Calculated properties

Compound & Space group & Functional & Magnetic moment per atom [μB per atom] \\
\hline
PdS2Br6 & C2 & r²SCAN+rVV10 & 0.00 \\
GeMn2O6Tc & R3 & r²SCAN+U & 0.70 \\
Br4Cu2Ge & Cmmm & r²SCAN+rVV10 & 0.00 \\
F6HgMg2 & Pbcn & r²SCAN & 0.00 \\
Cl4CsITi2 & C2/m & r²SCAN+rVV10 & 0.00 \\
BaISbSr & R3m & r²SCAN & 0.00 \\
ZrFe3CoP2 & Pmn21 & r²SCAN & 1.19 \\
CaLiN & Pnma & r²SCAN+rVV10 & 0.00 \\
C5W4Zr & P63/mmc & GGA-PBE & 0.00 \\
F3KV & C2221 & r²SCAN+U & 0.00 \\
GaMn3N3 & Cm & r²SCAN & 0.00 \\
O3PRb & Cc & HSE & 0.00 \\
Li3BeF5 & P21 & r²SCAN & 0.00 \\
Cl3Zr & C2/m & r²SCAN+rVV10 & 0.00 \\
BaS3V & P21/c & r²SCAN & 0.40 \\
Bi2O2S & R-3 & r²SCAN+D4 & 0.00 \\